DFT results

formula & symmetry & case & functional & remark & result \\
\hline
m-ZrO$_{2}$ & - & fluorine substitutional on oxygen (F$_{O}$), charge 0, spin 1/2, on the O site with 3 Zr at a mean 2.09 Å, about C1 symmetry, nucleus: Zr with 6 O at 2.09 to 2.29 Å and 1 F at 2.22 Å, with the most spin & r2SCAN on HSE06 geometries & not checked against measurements & quadrupolar coupling constant of ⁹¹Zr -23.1 MHz \\
HfZrO4 & Pc & vacancy of O, polar orthorhombic phase, Hf and Zr in alternate (001) planes, charge +1, spin 1/2, on the O site with 1 Hf and 2 Zr at a mean 2.11 Å, about C1 symmetry, nucleus: Zr with 6 O at 2.01 to 2.25 Å, 3.94 Å from the atom with the most spin & PBEsol on HSE06 geometries & - & quadrupolar coupling constant of ⁹¹Zr -39.3 MHz; spin density integrated over the atom's Voronoi cell 0.151 electrons \\